Compound  Case  Theory  Remark  Result
reaction Al(CH3)2Cl* → Al(CH3)Cl* + CH3* on Al/Ni-terminated NiAl(110) precovered with 3.0 (EtCp) per nm²  in-plane cell area 1.64 nm²  harmonic transition-state theory on r2SCAN+rVV10//rev-vdW-DF2  the same calculation in rev-vdW-DF2 missed its lab check on clean surfaces' barriers; it may split as it lands; may be too fast, as any rise to the separated fragments isn't counted  log10(kf/s⁻¹) at 200 °C -6.3; log10(kf/s⁻¹) at 300 °C -3.1; log10(kf/s⁻¹) at 400 °C -0.9
the reaction Rh(CH2CHCHCH2)(Cp)* → Rh(CH2CHCCH2)(Cp)* + H* on Rh(111) precovered with 1.9 (Cp) per nm²  1.57 nm² cell  harmonic transition-state theory on optB88-vdW//rev-vdW-DF2  the same calculation in rev-vdW-DF2 missed its lab check on clean surfaces' barriers; an adsorbate's ring lies on the surface, and has nearly left its metal; an adsorbed state may be short-lived; DFT didn't follow the whole path; may be too fast, as any rise to the separated fragments isn't counted  log10(kf/s⁻¹) at 200 °C 4.1; log10(kf/s⁻¹) at 300 °C 5.5; log10(kf/s⁻¹) at 400 °C 6.5
Ir(100) surface reaction Ir(acac)3* → Ir(CH3C(O)CHC(CH2)O)(acac)2* + H*  acac: acetylacetonate  harmonic transition-state theory on optB88-vdW//rev-vdW-DF2  the same calculation in rev-vdW-DF2 missed its lab check on barriers  log10(kf/s⁻¹) at 200 °C 6.2; log10(kf/s⁻¹) at 300 °C 7.4; log10(kf/s⁻¹) at 400 °C 8.2; log10(k_rev/s⁻¹) at 300 °C, per site at unit coverages -5.7; log10 of the probability of reaction per surface impingement from the gas at 300 °C 0.0
reaction Ru(dmbd)(CO)3* → Ru(dmbd)(CO)2* + CO* on Al/Ru-terminated RuAl(110)  dmbd: 2,3-dimethylbutadiene  harmonic transition-state theory on RPBE//rev-vdW-DF2  -  log10(kf/s⁻¹) at 200 °C 13.0; log10(kf/s⁻¹) at 300 °C 13.0; log10(kf/s⁻¹) at 400 °C 13.0; log10(k_rev/s⁻¹) at 300 °C, per site at unit coverages -2.4; log10 of the probability of reaction per surface impingement from the gas at 300 °C -3.6
reaction Ru(cymene)(chd)* + O* → Ru(chd)* + cyclo[C(CH(CH3)2)CHCHC(CH3)(O)CHCH]* on Ru(10-15)  chd: 1,3-cyclohexadiene, cymene: p-cymene  harmonic transition-state theory on rev-vdW-DF2  this method missed its lab check on barriers; an adsorbate's ring lies on the surface, and has nearly left its metal; the barrier may be far too high, as the path may not begin at the reactant's lowest pose  log10 of the forward reaction rate per site in s⁻¹ at unit coverages and 200 °C -17.6; log10 of the forward reaction rate per site in s⁻¹ at unit coverages and 300 °C -12.3; log10 of the forward reaction rate per site in s⁻¹ at unit coverages and 400 °C -8.6
the reaction MoH2* + H* → MoH* + H2* on Mo/Si-terminated tetragonal MoSi2(110)  -  harmonic transition-state theory on RPBE//rev-vdW-DF2  the saddle has no imaginary mode on a rigid slab  log10 of the forward reaction rate per site in s⁻¹ at unit coverages and 200 °C 5.9; log10 of the forward reaction rate per site in s⁻¹ at unit coverages and 300 °C 7.0; log10 of the forward reaction rate per site in s⁻¹ at unit coverages and 400 °C 7.8; log10(k_rev/s⁻¹) at 300 °C, per site at unit coverages 12.6
C–O bond scission in CO* to give C* and O* on Mo(110) at a precoverage of 8.9 Cl/nm²  in-plane cell area 1.12 nm²  harmonic transition-state theory on r2SCAN+rVV10//rev-vdW-DF2  the same calculation in rev-vdW-DF2 missed its lab check on clean surfaces' barriers; the barrier may be too high, as the path starts above the reactants' lowest state  log10(kf/s⁻¹) at 200 °C -2.2; log10(kf/s⁻¹) at 300 °C 0.3; log10(kf/s⁻¹) at 400 °C 2.1
the reaction Al(Me-amd)(C2H5)* → Al(C2H5)* + Me-amd* on Al/Cu-terminated θ-CuAl2(101)  Me-amd: N,N'-dimethylacetamidinate  harmonic transition-state theory on optB88-vdW//rev-vdW-DF2  the same calculation in rev-vdW-DF2 missed its lab check on barriers; DFT didn't follow the whole path  log10(kf/s⁻¹) at 200 °C 4.9; log10(kf/s⁻¹) at 300 °C 6.3; log10(kf/s⁻¹) at 400 °C 7.2; log10(k_rev/s⁻¹) at 300 °C, per site at unit coverages 9.7
dissociation of adsorbed CH3N(CH3)CHC(CH3)O into adsorbed N(CH3)2 and CH3C(CH)O on Al/Cu-terminated η2-CuAl(001) (axis setting b < c < a)  -  harmonic transition-state theory on rev-vdW-DF2  this method missed its lab check on barriers  log10(kf/s⁻¹) at 200 °C 7.1; log10(kf/s⁻¹) at 300 °C 8.2; log10(kf/s⁻¹) at 400 °C 9.0; log10(k_rev/s⁻¹) at 300 °C, per site at unit coverages 0.5
reaction (EtCp)* → cyclo[C(CHCH3)CHCHCHCH]* + H* on Ni/Si-terminated NiSi(010) (axes b < a < c)  -  harmonic transition-state theory on RPBE//rev-vdW-DF2  -  log10(kf/s⁻¹) at 200 °C 6.6; log10(kf/s⁻¹) at 300 °C 7.8; log10(kf/s⁻¹) at 400 °C 8.7; log10(k_rev/s⁻¹) at 300 °C, per site at unit coverages 4.5
HfH(NH)F* dissociation into HfHF* and NH* on the Hf/N-terminated HfN(100) surface  -  harmonic transition-state theory on rev-vdW-DF2  this method missed its lab check on barriers  log10(kf/s⁻¹) at 200 °C -12.5; log10(kf/s⁻¹) at 300 °C -8.1; log10(kf/s⁻¹) at 400 °C -5.0; log10(k_rev/s⁻¹) at 300 °C, per site at unit coverages 8.2
reaction Co(iPr-amd)* + O* → Co* + CH3CH(CH3)NC(CH3)(O)NCH(CH3)CH3* on Co(0001)  iPr-amd: N,N'-diisopropylacetamidinate  harmonic transition-state theory on rev-vdW-DF2  this method missed its lab check on barriers; the path's real top is probably higher; only an estimate, as no saddle converged  log10 of the forward reaction rate per site in s⁻¹ at unit coverages and 200 °C -9.5; log10 of the forward reaction rate per site in s⁻¹ at unit coverages and 300 °C -5.8; log10 of the forward reaction rate per site in s⁻¹ at unit coverages and 400 °C -3.2; log10(k_rev/s⁻¹) at 300 °C, per site at unit coverages 8.3
reaction SiCl* + H* → HCl* + Si* on Si-terminated tetragonal WSi2(112) precovered with 14.5 O per nm²  in-plane cell area 1.24 nm²  harmonic transition-state theory on rev-vdW-DF2  this method missed its lab check on clean surfaces' barriers; the surface itself rearranges; the layer rearranges into a higher form than its reference, and a lower one may exist; the layer rearranges into a lower form than its reference; the layer has a lower arrangement that the search missed; the barrier may be too high, as the path starts above the reactants' lowest state; may include a further rebuilding of the surface; may be too fast, as any rise to the separated fragments isn't counted  log10 of the forward reaction rate per site in s⁻¹ at unit coverages and 200 °C -13.0; log10 of the forward reaction rate per site in s⁻¹ at unit coverages and 300 °C -8.5; log10 of the forward reaction rate per site in s⁻¹ at unit coverages and 400 °C -5.3
elementary step Ni(CH2CHCH2)* + H* → Ni* + CH3CHCH2* on Ni2Al3(10-11) with Al termination  -  harmonic transition-state theory on rev-vdW-DF2  this method missed its lab check on barriers; the surface itself rearranges; the saddle is only one stage's, and another may be higher; DFT didn't follow the whole path  log10 of the forward reaction rate per site in s⁻¹ at unit coverages and 200 °C -2.6; log10 of the forward reaction rate per site in s⁻¹ at unit coverages and 300 °C 0.0; log10 of the forward reaction rate per site in s⁻¹ at unit coverages and 400 °C 1.8
decomposition of surface-bound SiH3Cl to surface-bound SiH3 and Cl on Si-terminated CoSi2(111) bearing a Cp precoverage of 4.0 per nm²  in-plane cell area 1.49 nm²  harmonic transition-state theory on optB88-vdW//rev-vdW-DF2  the same calculation in rev-vdW-DF2 missed its lab check on clean surfaces' barriers; the layer has a lower arrangement that the search missed; a structure isn't fully relaxed; a lower path, on which other bonds change too, may exist; the barrier may be too low, as DFT didn't follow the whole path  log10(kf/s⁻¹) at 200 °C -4.0; log10(kf/s⁻¹) at 300 °C -0.9; log10(kf/s⁻¹) at 400 °C 1.2; log₁₀ of the reaction probability per gas-surface collision at 300 °C, without blocking by the layer -12.4
the reaction Ni(CH2CHCH2)(Cp)* → Ni(CH2CHCH2)* + (Cp)* on Ni-terminated δ-Ni2Si(100) (axes b < a < c) precovered with 1.9 CH2CHCH2 per nm²  1.05 nm² cell  harmonic transition-state theory on rev-vdW-DF2  this method missed its lab check on clean surfaces' barriers; the layer rearranges into a higher form than its reference, and a lower one may exist; an adsorbate's ring lies on the surface, and has nearly left its metal; may be too fast, as any rise to the separated fragments isn't counted  log10(kf/s⁻¹) at 200 °C 11.1; log10(kf/s⁻¹) at 300 °C 11.4; log10(kf/s⁻¹) at 400 °C 11.7
reaction SiCH3* → CH3* + Si* on Si-terminated IrSi(011) (axes b < a < c) precovered with 12.7 Si per nm²  in-plane cell area 1.57 nm²  harmonic transition-state theory on rev-vdW-DF2  this method missed its lab check on clean surfaces' barriers; the surface itself rearranges  log10(kf/s⁻¹) at 200 °C -3.4; log10(kf/s⁻¹) at 300 °C -0.5; log10(kf/s⁻¹) at 400 °C 1.5; log10(k_rev/s⁻¹) at 300 °C, per site at unit coverages -2.8
adsorbed MoF5 reacting with adsorbed Si to give adsorbed MoF4 plus adsorbed SiF on the Si-terminated (110) surface of Mo3Si precovered with 8.9 Si per nm²  in-plane cell area 1.35 nm²  harmonic transition-state theory on optB88-vdW//rev-vdW-DF2  the same calculation in rev-vdW-DF2 missed its lab check on clean surfaces' barriers; only an estimate, as no saddle converged; may be too fast, as any rise to the separated fragments isn't counted  log10 of the forward reaction rate per site in s⁻¹ at unit coverages and 200 °C 8.9; log10 of the forward reaction rate per site in s⁻¹ at unit coverages and 300 °C 9.8; log10 of the forward reaction rate per site in s⁻¹ at unit coverages and 400 °C 10.3